Calculated properties

crystal & case & method & remark & result \\
\hline
OH-terminated α-cristobalite SiO$_2$(101) bearing 4.9 single Si–OH groups per square nanometer & C atom (in C4H10GaO3; bonded to 2 H, O and C) of the adsorbed product of the step O-GaEt2* + O3 → O-GaEt(OOOEt)* (earlier: GaEt3 binds at O-H and loses Et as C2H6), adsorbate coverage of 0.61 per nm² & HSE06 ΔSCF on r2SCAN+rVV10 geometries & not checked against measurements; the product may have lower forms & C 1s binding energy shift relative to C bonded to 3 H and C in gas-phase GaEt3 1.11 eV \\
clean amorphous Al$_2$O$_3$ surface & C atom (in C2H5O; bonded to 2 H, O and C) of reacted EtOH (split into C2H5O (on Al) and H (on O)), adsorbate coverage of 0.90 per nm² & HSE06 ΔSCF on r2SCAN+rVV10 geometries & not checked against measurements; one small patch, and a learned potential made the glass; other products may be lower & C 1s BE shift vs. the C bonded to C, O and 2 H in ethanol vapour -0.57 eV \\
ZrO$_2$(-111) (monoclinic, hydroxylated, bridging OH at 4.5 nm⁻²) & C atom (bonded to 2 H, O and C; one of 3 alike) of intact adsorbed (3-aminopropyl)triethoxysilane, adsorbate coverage of 0.75 per nm² & r2SCAN ΔSCF on r2SCAN+rVV10 geometries & not checked against measurements; a bond of the surface opens & core-level C 1s binding-energy shift (relative to C bonded to 2 H, O and C in gaseous APTES) -0.21 eV; initial-state part of the C 1s shift (relative to C bonded to 2 H, O and C in gaseous APTES) 0.80 eV; final-state (screening) part of the C 1s shift (relative to C bonded to 2 H, O and C in gaseous APTES) -1.01 eV \\
Si(100)-(2×1) with every dimer capped by one NH$_2$ and one H, the NH$_2$ groups aligned on one side of the row & C atom (in CO2; bonded to 2 O, and to Si of the surface) of reacted CO2 (inserted into a surface Si-Si bond), adsorbate coverage of 0.85 per nm² & r2SCAN ΔSCF on r2SCAN+rVV10 geometries & not checked against measurements; other products may be lower; less sure, as electrons probably drifted into a level that the hole pulls down & C 1s XPS peak shift in binding energy, referenced to C with 2 bonded O neighbours in CO$_2$ vapour -6.08 eV; final-state component ΔE$_{final}$ of the C 1s shift from C bonded to 2 O in CO$_2$ gas -4.19 eV \\
bare m-HfO$_2$(-111) surface & C atom (in C6H4N3; bonded to N and 2 C; one of 2 alike) of reacted benzotriazole (split into C6H4N3 (on Hf) and H (on O)), adsorbate coverage of 0.76 per nm² & r2SCAN ΔSCF on r2SCAN+rVV10 geometries & not checked against measurements; other products may be lower & core-level C 1s binding-energy shift (relative to C bonded to N and 2 C in gaseous benzotriazole, a mean over 2 such atoms) -1.23 eV; initial-state part of the C 1s shift (relative to C bonded to N and 2 C in gaseous benzotriazole, a mean over 2 such atoms) -0.07 eV; final-state (screening) part of the C 1s shift (relative to C bonded to N and 2 C in gaseous benzotriazole, a mean over 2 such atoms) -1.16 eV \\
1 ML H(fcc)/Ru(0001) & C atom (in a molecule with no bond to the surface; bonded to H and 2 C; one of 5 alike) of intact adsorbed PhSH, adsorbate coverage of 0.99 per nm² & RPBE ΔSCF on r2SCAN+rVV10 geometries & not checked against measurements; a charge-transfer final state, so the main line may lie higher & core-level C 1s binding-energy shift (relative to C bonded to H and 2 C in gaseous PhSH, a mean over 5 such atoms, after adding the adsorbate-free surface's work function) -1.10 eV \\
bare β-Si3N4(0001) & C atom (bonded to 3 H and C; 2.3 Å above the adsorbate-free surface's top heavy atom) of intact adsorbed SiH2(NHtBu)2, coverage 0.67 per nm² & HSE06 ΔSCF on r2SCAN+rVV10 geometries & not checked against measurements; the surface is metastable, as it has a lower form; partly dissociated, with a bond stretched by over 18%; at best metastable, as a reacted form is lower & core-level C 1s binding-energy shift (relative to C bonded to 3 H and C in gaseous SiH2(NHtBu)2) -0.52 eV \\
bare W(110) & C atom (bonded to 3 C, and to W of the surface) of intact adsorbed Pt(MeCp)Me3, coverage 0.88 per nm² & PBEsol ΔSCF on r2SCAN+rVV10 geometries & not checked against measurements; partly dissociated, with a bond stretched by over 18%; at best metastable, as a reacted form is lower & core-level C 1s binding-energy shift (relative to C bonded to 3 C and Pt in gaseous Pt(MeCp)Me3, after adding the adsorbate-free surface's work function) -1.00 eV \\
clean (100) surface of TiN & C atom (in C4H10O3P; bonded to 2 H and 2 C; one of 2 alike) of reacted BuPO3H2 (split into C4H10O3P (on Ti) and H (on Ti)), adsorbate coverage of 0.56 per nm² & RPBE ΔSCF on r2SCAN+rVV10 geometries & not checked against measurements; other products may be lower; the hole is probably overscreened in this small cell; a charge-transfer final state, so the main line may lie higher & core-level C 1s binding-energy shift (relative to C bonded to 2 H and 2 C in gaseous BuPO3H2, a mean over 2 such atoms, after adding the adsorbate-free surface's work function) -1.91 eV \\
bare cubic TaN(100), distorted & C atom (bonded to H, O and 2 C) of intact adsorbed AlMe2(OiPr), coverage 0.65 per nm² & r2SCAN ΔSCF on r2SCAN+rVV10 geometries & not checked against measurements; the thin slab distorts; the surface is metastable, as it has a lower form; the slab is probably too thin, so it may be 0.4 eV off; the hole is probably overscreened in this small cell & core-level C 1s binding-energy shift (relative to C bonded to H, O and 2 C in gaseous AlMe2(OiPr), after adding the adsorbate-free surface's work function) -1.18 eV; final-state (screening) part of the C 1s shift (relative to C bonded to H, O and 2 C in gaseous AlMe2(OiPr), after adding the adsorbate-free surface's work function) -1.89 eV \\
gaseous butanethiol (BuSH) & C atom (bonded to 2 H and 2 C; the higher in binding energy of 2 such), isolated molecule & CCSD(T) with a fixed core hole on r2SCAN+rVV10 geometries & - & C 1s XPS peak shift in binding energy, referenced to C with 4 bonded H neighbours in CH$_4$ vapour -0.18 eV \\
Ge(100)-(2×1) with every dimer capped by one SH and one H, the SH groups aligned on one side of the row & C atom (in C2H5Zn; bonded to 2 H, C and Zn) of the adsorbed product of the step S-H* + ZnEt2 → S-ZnEt* + C2H6, adsorbate coverage of 0.78 per nm² & r2SCAN ΔSCF on r2SCAN+rVV10 geometries & not checked against measurements; the product may have lower forms & C 1s BE shift from C bonded to 2 H, C and Zn in gaseous ZnEt2 -1.05 eV; initial-state C 1s CLS relative to C bonded to 2 H, C and Zn in gas-phase DEZn 0.47 eV; final-state (screening) part of the C 1s shift (relative to C bonded to 2 H, C and Zn in gaseous ZnEt2) -1.52 eV \\
bare Ir(111) & C atom (in C2CoNO3; bonded to O and Co) of reacted Co(CO)3(NO) (split into C2CoNO3 (on Ir) and CO (on Ir)), coverage 0.98 per nm² & PBEsol ΔSCF on r2SCAN+rVV10 geometries & not checked against measurements; other products may be lower & C 1s CLS with the bare substrate's work function added, vs. gaseous Co(CO)$_3$(NO) (C site bonded to O and Co) -2.62 eV \\
adsorbate-free Pt (111) facet & C atom (in C2H6Ga; bonded to 3 H and Ga; one of 2 alike) of the adsorbed product of the step GaMe3 → GaMe2* + Me*, adsorbate coverage of 0.94 per nm² & r2SCAN ΔSCF on r2SCAN+rVV10 geometries & not checked against measurements; the program warned about the relaxation's electronic state; the product may have lower forms & ΔBE(C 1s) vs. C bonded to 3 H and Ga in GaMe3(g) (adsorbate-free surface work function added) -1.28 eV; initial-state part of the C 1s shift (relative to C bonded to 3 H and Ga in gaseous GaMe3, after adding the adsorbate-free surface's work function) 1.13 eV; final-state (screening) part of the C 1s shift (relative to C bonded to 3 H and Ga in gaseous GaMe3, after adding the adsorbate-free surface's work function) -2.41 eV \\
Si0.5Ge0.5(100)-(2×1), with one Cl on each dimer atom & C atom (in C4H10Ga; bonded to 3 H and C; one of 2 alike) of reacted GaEt3 (split into C4H10ClGa (with Cl from the slab, on Cl) and C2H5 (on Ge)), coverage 0.82 per nm² & r2SCAN ΔSCF on r2SCAN+rVV10 geometries & not checked against measurements; one random arrangement of the alloy; other products may be lower & C 1s binding energy shift relative to C bonded to 3 H and C in gas-phase GaEt3 -0.26 eV; initial-state part of the C 1s shift (relative to C bonded to 3 H and C in gaseous GaEt3) 0.98 eV; screening contribution to the C 1s CLS vs. C bonded to 3 H and C in gas-phase triethylgallium -1.24 eV \\